formula	space group	case	method	longest distance from Mg to its first shell of neighbours [Å]	strain normal to the (100) plane [%]
triclinic Mg2Zn3CdS2Se4	P1	-1.5% equibiaxial strain in (100)	HSE06	2.576	1.111